Computed values

MgZn2Te3 in P21, Al substituting for Zn (site 1 of 2), 1 in 8 by r2SCAN => lattice constant a 6.282 Å, lattice constant b 6.278 Å, lattice constant c 9.862 Å, mean distance from the doped site to its 4 nearest neighbours 2.700 Å, change in volume per atom 1.632 %
Sc5AsSe5 in C2/m, (100) surface, 5.7 Å film by HSE06 (remark: doubtful: it includes the strain energy of another functional's geometry) => surface energy 1.3 J/m²